| Formula | Space group | Method | Result |
|---|---|---|---|
| ScNiRu | #74 | r2SCAN meta-GGA | Sc 3d orbital occupancy per atom 1.8; E_F-referenced center of mass of the occupied Sc 3d partial DOS -2.25 eV; Ni 3d orbital occupancy per atom 8.8; E_F-referenced center of mass of the occupied Ni 3d partial DOS -2.08 eV; Ru 4d orbital occupancy per atom 7.4; E_F-referenced center of mass of the occupied Ru 4d partial DOS -2.84 eV |
| HfSeS | C2/m | r2SCAN+rVV10 | first-neighbor distance r(Hf–S) 2.55 angstrom; first-neighbor distance r(Hf–Se) 2.66 angstrom |
| BaBi₂O₆ | #70 | r2SCAN meta-GGA | energy above the hull (EAH) 24 meV/atom; atomization energy per atom 4.10 eV/atom; mass density 6.92 g cm⁻³; formation energy with SOC -1.372 eV/atom |
| NbVRhPt | #47 | r2SCAN meta-GGA | product of resistivity and electron mean free path along the least favourable axis 13.2 ×10⁻¹⁶ Ω m² |